Calculations on GaAl$_{3}$As$_{4}$ in R3m, No. 160 with r²SCAN (remark: without LO-TO splitting) yield a highest Γ-point phonon frequency of 386 1/cm. Calculations on Cs$_{2}$AuH$_{5}$ in I4mm, No. 107 with GGA-PBEsol (remark: without LO-TO splitting) yield a highest Γ-point phonon frequency of 2040 1/cm. With GGA-PBEsol, we obtain for YFe$_{2}$GeSi in I4mm, No. 107 ((001) plane strained biaxially by +1.5%) (remark: without LO-TO splitting) a highest Γ-point phonon frequency of 425 1/cm. With r²SCAN, we obtain for InGa5B2Sb8 in R3m (-1% uniaxial strain along [11-20]) (remark: without LO-TO splitting) a highest Γ-point phonon frequency of 549 1/cm. Calculations on K$_{2}$GaScO$_{4}$ in P2/m, No. 10 with r²SCAN+D3(BJ) (remark: without LO-TO splitting) yield a highest Γ-point phonon frequency of 576 1/cm. Calculations on LaNi$_{4}$In in F$\bar{4}$3m, No. 216 with HSE (remark: without LO-TO splitting) yield a highest Γ-point phonon frequency of 258 1/cm. With PET-MAD-S 1.6 (machine-learned potential), we obtain for PbGe3Si in Imm2 (remark: without LO-TO splitting) a highest Γ-point phonon frequency of 431 1/cm. With MACE-MPA-0 (machine-learned potential), we obtain for Ba$_{4}$SnSiSe$_{8}$ in Pm, No. 6 (remark: without LO-TO splitting) a highest Γ-point phonon frequency of 401 1/cm. With HSE, we obtain for CsRb$_{2}$KH$_{4}$ in P4/mmm, No. 123 (remark: without LO-TO splitting) a highest Γ-point phonon frequency of 626 1/cm. Calculations on MoCo3 in Pmmn with SevenNet-0 (machine-learned potential) (remark: without LO-TO splitting) yield a highest Γ-point phonon frequency of 274 1/cm. Calculations on CsMg$_{2}$Cd$_{2}$As$_{3}$ in Pmmm, No. 47 with GGA-PBEsol (remark: without LO-TO splitting) yield a highest Γ-point phonon frequency of 265 1/cm. Calculations on CdAlGaSe$_{3}$Te in P1, No. 1 ((100)-plane biaxial strain: +3%, cell clamped out of plane) with r²SCAN (remark: without LO-TO splitting) yield a highest Γ-point phonon frequency of 338 1/cm. Calculations on Sb$_{2}$AlP$_{2}$As in P$\bar{3}$m1, No. 164 with GGA-PBEsol (remark: without LO-TO splitting) yield a highest Γ-point phonon frequency of 250 1/cm. Calculations on Hf$_{2}$PtNiGe$_{2}$ in R3m, No. 160 with r²SCAN (remark: without LO-TO splitting) yield a highest Γ-point phonon frequency of 245 1/cm. Calculations on TiAl3-type Pd$_{3}$In in I4/mmm, No. 139 with HSE12s (remark: without LO-TO splitting) yield a highest Γ-point phonon frequency of 200 1/cm. Calculations on MgNbNi2 in P4/mmm with HSE (remark: without LO-TO splitting) yield a highest Γ-point phonon frequency of 288 1/cm.